At the r2SCAN level, a (010)-oriented Nb2B3 surface [Cmcm] shows a surface energy of 3.08 J/m2.